compound  system  method  remark  C_Q(¹⁷O) [MHz]
low-density a-InGaZnO4 model with ρ = 4.75 g·cm⁻³  O atom (bonded to 2 In and 1 Ga; 3.44 Å from the defect) at an O vacancy holding two H (charge +2; as one H on metal and a hydroxyl; the missing O was bonded to 2 In and 1 Zn; nearest metals In at 2.0 Å, Zn at 2.5 Å, Zn at 2.8 Å, Zn at 3.7 Å and Ga at 4.0 Å)  HSE06 on r2SCAN geometries  such values missed their lab check; a learned potential made the glass; includes a lasting rearrangement of the glass  6.28